r²SCAN gives hafnium diboride in P6/mmm, #191 (AlB2-type crystal, [10-10] tensile test, cell otherwise free to relax) a minimum B–B distance at maximum stress among atoms that are neighbors in the unstrained crystal of 1.77 Å, a max. B-B interatomic distance at max. stress (zero-strain neighbor list) of 2.17 Å, a smallest hafnium–boron separation at maximum stress between atoms that were neighbours at zero strain of 2.54 Å and a max. Hf-B interatomic distance at max. stress (zero-strain neighbor list) of 2.57 Å.